Simulation summary

PBE run on FeNiTi2O6 (R3), +2% biaxial strain in the (0001) plane, other dimensions held finished: largest local magnetic moment (spin contribution) = 3.686 Bohr magnetons, average in-plane stress (tensile positive) = 8.667 GPa
optB88-vdW run on CdMnSSe (Cm), -1.5% biaxial strain in the (001) plane, other dimensions held finished: largest local magnetic moment (spin contribution) = 4.479 Bohr magnetons, energy relative to the unstrained structure = 4.489 meV per atom, average in-plane stress (tensile positive) = -1.910 GPa
r2SCAN run on chromium tantalate (I41md) finished: largest local magnetic moment (spin contribution) = 2.880 Bohr magnetons
PBE+U run on CoNi3Ge2O8 (Pmc21) finished: largest local magnetic moment (spin contribution) = 2.730 Bohr magnetons
PBE+U run on NiMn2Ba2F10 (C2/m) finished: largest local magnetic moment (spin contribution) = 4.670 Bohr magnetons
HSEsol run on ordered Sr2Mo0.5W0.5CrO6 (I4/mmm) (remark: not the ground state; doubtful) finished: largest local magnetic moment (spin contribution) = 2.718 Bohr magnetons
r2SCAN run on Mn4KSbO7 (Cmc21) finished: largest local magnetic moment (spin contribution) = 4.420 Bohr magnetons
PBE run on ordered Hf0.5Zr1.5V (Fd-3m) finished: largest local magnetic moment (spin contribution) = 0.000 Bohr magnetons
AM05+U run on CaCrF4 (I4/mcm), spins ferromagnetic finished: largest local magnetic moment (spin contribution) = 3.744 Bohr magnetons
r2SCAN run on namansilite (MnNaSi2O6) finished: largest local magnetic moment (spin contribution) = 3.750 Bohr magnetons
PBE+U run on Co2Cu3K8O10 (Cm) finished: largest local magnetic moment (spin contribution) = 1.820 Bohr magnetons
LDA run on perovskite potassium iron(II) fluoride (remark: not the ground state) finished: largest local magnetic moment (spin contribution) = 3.655 Bohr magnetons [experiment: ordered moment 4.4 μB (perovskite, for Fe, neutron diffraction)]
HSE06 run on MnCdCl4, sheet, uniaxial strain ε_yy = +1%, y in-plane and ⊥ shortest lattice vector finished: largest local magnetic moment (spin contribution) = 4.571 Bohr magnetons
WC run on L12 Ni3Pd (Pm-3m) finished: largest local magnetic moment (spin contribution) = 0.710 Bohr magnetons, ν (Hill average) = 0.318, v_L (polycrystal) = 5.931 km/s, polycrystalline transverse sound velocity = 3.063 km/s, Debye characteristic temperature from elastic data = 451.5 K
PBE+U run on EuIr12B6 (R-3m) finished: largest local magnetic moment (spin contribution) = 6.690 Bohr magnetons
PBE run on In2AuCo (Cmmm), under biaxial strain of +3% in the (100) plane finished: largest local magnetic moment (spin contribution) = 1.438 Bohr magnetons, energy relative to the unstrained structure = 13.03 meV per atom, average in-plane stress (tensile positive) = 3.570 GPa